First-principles data

Q: What does r2SCAN+rVV10 give for fcc Ni(100)/λ-NdBO3(101) (remark: this method failed a lab check: work of separation)?
A: The work of separation is 1.36 J/m².

Task: estimate the r2SCAN+rVV10 result for Immm Na2PtO2(010) on Pm-3m RbCaF3(100).
Answer: work of separation 0.97 J/m², shortest distance across 2.21 Å and interface dipole 0.55 eV